Simulation summary

(001)-oriented polar orthorhombic Hf0.5Zr0.5O2 (space group Pca2_1) between short-circuited (110)-oriented tungsten electrodes, 8 cation planes thick, ordered alloy, bcc W strained to fit the film, abrupt single-domain model, polarization counted from cubic fluorite, with 1 O added for each outermost cation at its top interface, at the bottom electrode by LDA on r2SCAN+rVV10 geometries (remark: the same calculation in r2SCAN+rVV10 missed its lab check; includes any change in the interface's bonding) → electron barrier with polarization pointing away from the electrode minus that with it pointing toward the electrode -0.50 eV
a shorted capacitor of wurtzite Al0.67Sc0.33N (0001) between Mo(110) electrodes, 8 cation planes thick, ordered alloy with zigzag chains of the rarer cation, bcc Mo strained to fit the film, abrupt single-domain model, with Nb in place of the metal of the electrode's first plane at its top interface, at the top electrode by PBEsol on r2SCAN+rVV10 geometries (remark: the same calculation in r2SCAN+rVV10 missed its lab check; includes any change in the interface's bonding) → electron barrier with polarization pointing away from the electrode minus that with it pointing toward the electrode -0.60 eV